At the PBEsol level, K3NaAg2Te3 (Amm2) (remark: doubtful: the cell and its end members may not have kept one structure) shows an energy of mixing ΔE_mix (reference states: KNaTe and KAgTe, both in space group P-62m) of 3.593 meV/atom.